DFT results

## Al21Si2P10As9 [P1], close pair
TPSS results
remark: doubtful: it includes the strain energy of another functional's geometry
interaction energy of the pair (negative for attraction): -0.556 eV

## Na-Li-Mg compound Na₉Li₆Mg [Pm3̄m], far configuration
PET-OMat-S (machine-learned potential) results
remark: doubtful: the cells may differ in a second way, such as a distortion that only some of them made, so their differences needn't come from the stated change
interaction energy of the pair (negative for attraction): 0.014 eV

## Pt₃BSi₈P₆ [P1], far configuration
MACE-MPA-0 (machine-learned potential) results
interaction energy of the pair (negative for attraction): 0.771 eV

## In6ReSe7 [P1], far pair
rVV10 results
remark: doubtful: the cell, or its vacuum, may be too small for this result
interaction energy of the pair (negative for attraction): -0.185 eV